DFT results

crystal  space group  case  functional  result  experiment
MnFe2CoNi8  Pmm2  +2.4% uniaxial strain along [010]  PET-OMat-S (machine-learned potential)  energy relative to the unstrained cell 3.261 meV/atom; uniaxial stress, positive in tension 4.020 GPa  -
Ba2LaAg3O7  Pmmm  on the lattice of Ba2LaCu3O7  PBEsol  mean distance to the nearest neighbour 2.116 Å; mean distance from the Ag site to its first shell of neighbours 1.997 Å  -
tetragonal Pb$_2$TiNbO$_6$  P4/mmm, no. 123  -  MACE-MPA-0 (machine-learned potential)  volume 13.3 Å³/atom  -
rhombohedral magnesium germanium nitride (MgGeN$_2$)  R-3m, no. 166  +2% (0001) biaxial strain, out-of-plane dimension fixed  PBEsol  energy relative to the unstrained cell 12.70 meV/atom; mean in-plane stress, positive in tension 10.25 GPa  -
monoclinic Li$_6$SiMoO$_8$  Pm, no. 6  (001) biaxial strain, ε = +3%  PBE0@PBE  computed band gap 5.41 eV  -
tetragonal La$_2$RuAl$_8$  P4/mmm, no. 123  -  MACE-MPA-0 (machine-learned potential)  bulk modulus 80 GPa  -
monoclinic SnGeSiO$_6$  Cc, no. 9  -  r2SCAN  volume 12.7 Å³/atom  -
rhombohedral Mn$_2$P$_2$S$_3$Se$_3$  R3, no. 146  -  r2SCAN+rVV10  formation energy -0.62 eV/atom  -
orthorhombic WVC$_2$  Pmm2, no. 25  -  PW91  density of states within about 0.2 eV of the Fermi level 0.727 states/eV per atom; mean Fermi velocity 2.991 10⁵ m/s  -
Pb2TiSnO6  P4/mmm  -  PBEsol  computed band gap 1.80 eV  -
PdNiSi2  Pmc21  -1.6% uniaxial strain along [100]  PBEsol  volume 13.1 Å³/atom  -
1T-hafnium(IV) selenide  P-3m1, no. 164  (0001) biaxial strain, ε = -1%  HSE06@PBE  computed band gap 0.90 eV  unstrained HfSe2 (P-3m1): band gap = 1.1 eV